{"compound": "NiCuAl", "space_group": "P3m1", "system": "neutral Cu vacancy, 27-atom cell, from the pure elements", "method": "GGA-PBE", "formation energy [eV]": 1.18}
{"compound": "ZnSiN2 (zinc silicon nitride)", "space_group": "P3m1", "system": "neutral Zn-on-Si antisite, 36-atom cell, from the pure elements", "method": "PET-OMat-S (machine-learned potential)", "formation energy [eV]": 1.87}
{"compound": "Ta2NbRu3", "space_group": "P4/mmm", "system": "neutral Ta-on-Nb antisite, 24-atom cell, from the pure elements", "method": "GGA-PBEsol", "formation energy [eV]": -0.09}
{"compound": "Si (silicon)", "space_group": "P-1", "system": "neutral monovacancy (site 1 of 4), 32-atom cell, from the pure elements", "method": "SCC-DFTB (tight binding)", "formation energy [eV]": 3.78}
{"compound": "ordered Sn0.25Ge0.75S0.5Se0.5", "space_group": "Pm", "system": "neutral Sn-on-Ge antisite (site 4 of 4), 32-atom cell, from the pure elements", "method": "DFT-LDA", "remark": "doubtful: it includes the strain energy of another functional's geometry", "formation energy [eV]": -0.55}
{"compound": "PtNi2Cu2Al5", "space_group": "P3m1", "system": "neutral Ni interstitial, 30-atom cell, from the pure elements", "method": "MACE-MPA-0 (machine-learned potential)", "formation energy [eV]": -0.88}
{"compound": "β-CdH2O2", "system": "neutral Cd vacancy, 30-atom cell, from the pure elements", "method": "DFT-LDA", "remark": "doubtful: it includes the strain energy of another functional's geometry", "formation energy [eV]": 5.58}
{"compound": "LiHS (lithium hydrosulfide)", "space_group": "Ama2", "system": "neutral Li vacancy, 48-atom cell, from the pure elements", "method": "GGA-PBEsol", "formation energy [eV]": 3.68}
{"compound": "ordered Mg0.25Zn0.75O", "space_group": "Pm", "system": "neutral Zn vacancy (site 3 of 3), 32-atom cell, from the pure elements", "method": "MACE-MPA-0 (machine-learned potential)", "formation energy [eV]": 4.31}
{"compound": "LiCu2P2", "space_group": "I4/mmm", "system": "neutral P-on-Li antisite, 25-atom cell, from the pure elements", "method": "GGA-PBE", "formation energy [eV]": 3.22}
{"compound": "In4AsN3", "space_group": "P-43m", "system": "neutral As-on-In antisite, 32-atom cell, from the pure elements", "method": "PET-OMat-S (machine-learned potential)", "formation energy [eV]": 0.98}
{"compound": "In2NP", "space_group": "P3m1", "system": "neutral Li interstitial, 36-atom cell, from the pure elements", "method": "SevenNet-0 (machine-learned potential)", "formation energy [eV]": -0.59}